DFT results

When NiPt3 (No. 25) is calculated with r2SCAN, the interband ε2 (3 eV) is 12 and the interband ε2 (5 eV) is 5.4.